Calculated properties

Q: What does r²SCAN give for triclinic Pd3PtSe6Te2 [P1, triclinic]?
A: The formation energy is -0.35 eV/atom.

Task: estimate the MACE-MPA-0 (machine-learned potential) result for orthorhombic Ag13In3 [Amm2, orthorhombic].
Answer: volume 18.8 Å³/atom

Q: What does OFR2 give for YNiMn [Pmma]?
A: The density of states within about 0.2 eV of the Fermi level is 1.231 states/eV per atom.

Task: estimate the SevenNet-0 (machine-learned potential) result for FeNiMn2O6 [R3] (remark: not the ground state; without LO-TO splitting).
Answer: highest zone-center phonon 472 cm-1

Q: What does r²SCAN give for tetragonal Ga2GeMn5 [I-4m2, tetragonal] ((001)-plane biaxial strain: -1%) (remark: not the ground state)?
A: The volume is 13.9 Å³/atom.

Task: estimate the r²SCAN result for orthorhombic Ag5CuLa4 [Amm2, orthorhombic].
Answer: calculated band gap 0.00 eV

Task: estimate the HSE06 result for KSrSb [P63/mmc].
Answer: volume 35.4 Å³/atom

Task: estimate the MACE-MPA-0 (machine-learned potential) result for B1 aluminium phosphide.
Answer: volume 16.2 Å³/atom

Q: What does rigid-ion Morse (force field) give for ilmenite-type zinc metasilicate [R-3, rhombohedral] ((10-10)-plane biaxial strain: +1%)?
A: The energy relative to the unstrained cell is 1.989 meV/atom and the mean in-plane stress, positive in tension is 3.409 GPa.

Task: estimate the PBEsol result for tetragonal AgCo4Ru5 [P4/mmm, tetragonal] (+1% uniaxial deformation along [100]).
Answer: density of states within about 0.2 eV of the Fermi level 1.244 states/eV per atom, spin polarisation near the Fermi level -9.17 %, largest spin moment on one atom 0.918 μB, energy relative to the unstrained cell 1.147 meV/atom and uniaxial stress, positive in tension 3.147 GPa

Q: What does HSE06 give for tetragonal AgB2CuS4 [I-4, tetragonal]?
A: The lattice constant a is 5.251 Å, the lattice constant c is 8.790 Å, the density is 4.403 g/cm³ and the mean distance to the nearest neighbour is 2.058 Å.

Q: What does vdW-DF-C09 give for Ni2Pd4Cu3In3 [P3m1] (remark: doubtful: it includes the strain energy of another functional's geometry)?
A: The formation energy is -0.16 eV/atom.

Task: estimate the LDA result for tetragonal CeGe3Ir [I4mm, tetragonal].
Answer: calculated band gap 0.00 eV
In experiments on it, the band gap is 0 eV (BaNiSn3 type, a metal, no gap).

Task: estimate the PBEsol result for monoclinic LuNbSe4 [C2/c, monoclinic].
Answer: formation energy -1.04 eV/atom

Q: What does SevenNet-l3i5 (machine-learned potential) give for trigonal O9Pb3SrTa2 [P-3m1, trigonal]?
A: The formation energy is -2.17 eV/atom.

Task: estimate the r²SCAN result for In3Al2P5 [C2/m] (+2.4% biaxial strain in the (001) plane, other dimensions held).
Answer: density of states within about 0.2 eV of the Fermi level 0.439 states/eV per atom, energy relative to the unstrained cell 13.68 meV/atom and mean in-plane stress, positive in tension 4.508 GPa

Task: estimate the r²SCAN result for TaNiPt [C2/m] (+3% biaxial strain in the (001) plane).
Answer: density of states within about 0.4 eV of the Fermi level 0.474 states/eV per atom, energy relative to the unstrained cell 33.66 meV/atom and mean in-plane stress, positive in tension 11.24 GPa

Task: estimate the r2SCAN+SOC result for Ta4Pd3Au [Pm].
Answer: density of states within about 0.2 eV of the Fermi level 0.641 states/eV per atom

Task: estimate the LDA result for 2H-NbS2 [P63/mmc].
Answer: density of states within about 0.2 eV of the Fermi level 0.856 states/eV per atom

Task: estimate the OFR2 result for orthorhombic GaSnTi6 [Pmm2, orthorhombic].
Answer: density of states within about 0.2 eV of the Fermi level 0.925 states/eV per atom

Task: estimate the MEAM (force field) result for rhombohedral iron palladium (FePd) [R-3m, rhombohedral].
Answer: bulk modulus 169 GPa

Q: What does r²SCAN give for orthorhombic CdO10V4 [Amm2, orthorhombic] (+1.5% [001] uniaxial strain, lateral dimensions fixed)?
A: The magnetic moment is 0.13 μB/atom.

Q: What does PBEsol give for CdGaAsSe [R3m]?
A: The elastic constant C44 is 23.12 GPa, the Poisson's ratio (Hill average) is 0.302, the longitudinal speed of sound in a polycrystal is 4.137 km/s, the transverse speed of sound in a polycrystal is 2.203 km/s and the elastic Debye temperature is 249.9 K.

Q: What does HSE06 give for tetragonal HfO4V [P-421m, tetragonal] (lattice parameters set to HfNbO4 values)?
A: The magnetic moment is 0.17 μB/atom.

Q: What does HSE06 give for Ti2Cu3Ru [Cmmm]?
A: The formation energy is -0.13 eV/atom.

Task: estimate the PBEsol result for orthorhombic Cu2Fe3Pt3 [Cmmm, orthorhombic] (lattice parameters set to Ni3Fe3Cu2 values).
Answer: density of states within about 0.2 eV of the Fermi level 0.995 states/eV per atom, spin polarisation near the Fermi level -19.35 % and largest spin moment on one atom 2.557 μB

Q: What does HSE06 give for trigonal Hg3MgSeTe3 [P3m1, trigonal]?
A: The volume is 33.5 Å³/atom.

Task: estimate the MACE-MPA-0 (machine-learned potential) result for Cu6SnMoS8 [F-43m] (+5.4% shear strain between [110] and [001]).
Answer: energy relative to the unstrained cell 4.909 meV/atom and shear stress 1.448 GPa

Task: estimate the optB86b-vdW result for monoclinic Ge3Zn2 [C2/m, monoclinic] (lattice parameters set to Mg2Ge3 values).
Answer: density of states within about 0.2 eV of the Fermi level 0.456 states/eV per atom

Task: estimate the MACE-MPA-0 (machine-learned potential) result for tetragonal BiGd4N4Sb [P4/mmm, tetragonal] (remark: doubtful: it relaxed to a cell whose proportions differ from the given one's by over 8%).
Answer: lowest optical phonon at the zone centre (negative if imaginary) -50.37 cm⁻¹

Task: estimate the GLLB-SC result for cubic SiSn [F-43m, cubic] ((111)-plane biaxial strain: +0.75%).
Answer: electron effective mass 0.14 m_e

Q: What does PET-OMat-S (machine-learned potential) give for BeCu2SiTeSe3 [P1] (P1 order with 50% unlike pairs)?
A: The formation energy is -0.24 eV/atom.